Simulation summary

* trigonal Ni2Al3 (space group #164), off-center Cl on the Ni site: r2SCAN ΔV_rel, 180-site supercell 14.0 Å3, separation between the defect atom and its nearest Al neighbour 2.12 Å, Δr(Cl), displacement of the defect atom from the site centre 0.70 Å, Bader net charge of the chlorine atom forming the defect -1.18 e
* baddeleyite-type HfO2, B incorporated on the Hf sublattice (B_Hf), charge state -1, off-site B (interstitial–vacancy-like), free-carrier scattering neglected, defect concentration 1×10²⁰ cm⁻³: r2SCAN + T-matrix and Boltzmann transport (remark: this method missed its lab check on dopants that give free carriers; the defect's scattering is probably a little low; the host's anharmonic force constants fit less well than usual) average phonon-defect scattering rate at 1.5 THz 11 ns⁻¹, average phonon-defect scattering rate at 2 THz 36 ns⁻¹, average phonon-defect scattering rate at 3 THz 83 ns⁻¹, average phonon-defect scattering rate at 4 THz 94 ns⁻¹, average phonon-defect scattering rate at 6 THz 110 ns⁻¹, average phonon-defect scattering rate at 8 THz 120 ns⁻¹
* the reaction CH3CH* → CH2CH* + H* on Si-terminated CoSi2(111): harmonic transition-state theory on rev-vdW-DF2 (remark: this method missed its lab check on barriers) log10 k_f(200 °C) in s⁻¹ 2.2, log10 k_f(300 °C) in s⁻¹ 4.0, log10 k_f(400 °C) in s⁻¹ 5.3, 300 °C reverse rate constant per site at unit coverages, log10(k/s⁻¹) 3.6
* I_Si in NiSi2(111) (Si termination, depth 3.0 Å): rev-vdW-DF2 (remark: a whole plane shifted sideways, so it may depend on the slab's size) vertical position of I above the clean surface's outermost atoms -2.69 Å, distance of I from the ideal lattice position 0.40 Å, r(I–nearest Ni) 2.49 Å, r(I–nearest Si) 2.88 Å, Bader net atomic charge Q(I) -0.03 e, maximum atomic displacement d_max in the host 1.21 Å
* fluorinated bixbyite In2O3(111) with a bridging fluorine density of 3.4 × 10¹⁴ cm⁻², surface In atom (bonded to 5 O; 1.2 Å below the surface's top heavy atom; one of 3 alike): r2SCAN+rVV10 shortest In-O bond distance 2.11 Å, length of the longest indium–oxygen bond 2.34 Å
* the Σ9 (221)[1-10] symmetric tilt grain boundary in fcc Al: LAK + Landauer transport (remark: the same calculation in r2SCAN missed its lab check) ASR (area-specific resistance) 0.395 fΩ m², ⟨R⟩, average electron reflection probability 34.9 %, conductance per area from the Landauer formula 0.8822 ×10¹⁵ S/m²
* tetragonal BaTiO3, Cr incorporated on the Ti sublattice (Cr_Ti): DD-RSH-CAM (remark: the perfect host is probably unstable at 0 K; a charge may not be stable; this method missed its lab check on levels) no-phonon line energy for electron trapping by the defect in charge state 0 3.39 eV, lattice reorganization energy λ (e⁻ capture, initial q = 0) 1.58 eV, average phonon energy ⟨ħω⟩ for electron trapping at a defect of charge 0 80 meV, lower-bound Huang-Rhys factor for capture of an electron by the defect with charge 0 19.7, classical nonradiative multiphonon (NMP) barrier for electron capture in charge state 0 0.52 eV, luminescence band maximum for radiative capture of an electron by the defect with charge 0 1.81 eV
* cyclo[C(CHCH)CHCHCHCH]_ads → cyclo[C(CHC)CHCHCHCH]_ads + H_ads at the cobalt (0001) surface: rev-vdW-DF2 (remark: not checked against measurements) reaction energy at infinite separation of the adsorbed species -0.05 eV